DFT results

[r2SCAN meta-GGA] LaCeO2Te in I4mm: hole effective mass in the ab plane = 42 m₀, c-axis hole effective mass = 22 m₀
[r2SCAN+rVV10] RbNa2GaI4 in P2/m: effective mass of holes along c* = 0.75 m₀, b-axis hole effective mass = 2.1 m₀, a-axis hole effective mass = 4.5 m₀
[r2SCAN+rVV10] C14H20Br3IN2 in C2/c: valence-band hole effective mass at an angle of 3° to the reciprocal axis a* = 18 m₀, b-axis hole effective mass = 33 m₀, hole band mass in a direction inclined at 3° to [001] = 47 m₀
[r2SCAN meta-GGA] type III KGdP4O12: b-axis hole effective mass = 3.1 m₀, hole effective mass mh* at 13° to the [10−1] axis = 6.7 m₀, hole effective mass mh* at 18° to the [101] axis = 26 m₀
[r2SCAN+rVV10] C19H14Cl2N2O in No. 2: effective hole mass along a direction 6° from the a axis = 4.9 m₀, hole effective mass mh* at 23° to the [1−1−1] axis = 33 m₀
[r2SCAN meta-GGA] RbLa2Ti2NbO10 in No. 99: hole effective mass in the ab plane = 2.6 m₀, c-axis hole effective mass = 28 m₀
[r2SCAN+rVV10] Cs5AcO4 in No. 12: b-axis hole effective mass = 0.84 m₀, c-axis hole effective mass = 1.1 m₀
[r2SCAN+U] La2MnCrO6 in No. 14: b-axis hole effective mass = 0.87 m₀, a-axis hole effective mass = 0.90 m₀
[r2SCAN+rVV10] TlPb2Br5 in No. 140: hole effective mass in the ab plane = 1.2 m₀, c-axis hole effective mass = 1.2 m₀
[r2SCAN+rVV10] NaBa2LaS4 in No. 10: m*h (∥ [101]) = 1.1 m₀, b-axis hole effective mass = 1.3 m₀, m*h (∥ [10−1]) = 5.7 m₀
[r2SCAN+rVV10] C18H18N2O in No. 2: a-axis hole effective mass = 3.0 m₀
[r2SCAN+rVV10] RaMnSbF in P4/nmm: hole effective mass in the ab plane = 0.39 m₀
[r2SCAN meta-GGA] LaAsP4 in No. 11: effective hole mass along a direction 14° from the a axis = 0.48 m₀, effective mass of holes at 14° to the ab-plane normal = 2.4 m₀, b-axis hole effective mass = 2.8 m₀
[r2SCAN+U] SrZnMnF6 in P312: hole effective mass in the ab plane = 23 m₀, c-axis hole effective mass = 33 m₀
[r2SCAN+rVV10] Sr2ScGaSe5 in No. 36: b-axis hole effective mass = 0.71 m₀, a-axis hole effective mass = 1.8 m₀, c-axis hole effective mass = 2.0 m₀
[r2SCAN meta-GGA] BaCuTeF in P4/nmm: hole effective mass in the ab plane = 0.51 m₀
[r2SCAN meta-GGA] K2NaScO3 in No. 67: b-axis hole effective mass = 4.2 m₀, c-axis hole effective mass = 16 m₀, a-axis hole effective mass = 20 m₀
[r2SCAN meta-GGA] Hf2ON2 in P1: hole effective mass mh* at 3° to the [101] axis = 0.92 m₀, hole effective mass mh* at 16° to the [1−1−1] axis = 1.8 m₀, hole effective mass at 19° from the normal to the ac plane = 7.5 m₀
[r2SCAN+rVV10] C10H11N3O2S in No. 9: effective hole mass along a direction 5° from the a axis = 5.3 m₀, b-axis hole effective mass = 13 m₀, effective mass of holes at 5° to the ab-plane normal = 22 m₀
[r2SCAN+U] NbVO4 in No. 20: b-axis hole effective mass = 0.87 m₀, a-axis hole effective mass = 0.99 m₀, c-axis hole effective mass = 6.9 m₀
[r2SCAN+rVV10] C12H16CoN2O6 in C2/c: a-axis hole effective mass = 19 m₀
[r2SCAN meta-GGA] KCrSnS4 in No. 6: b-axis hole effective mass = 0.46 m₀, a-axis hole effective mass = 6.1 m₀
[r2SCAN meta-GGA] Rb3BaPu2O9 in No. 8: b-axis hole effective mass = 8.6 m₀
[r2SCAN+rVV10] C13H8Br2INO in No. 2: hole effective mass mh* at 16° to the [1−11] axis = 1.2 m₀, hole effective mass mh* at 15° to the [10−1] axis = 8.5 m₀, hole mass mh at 10° off the b-axis = 12 m₀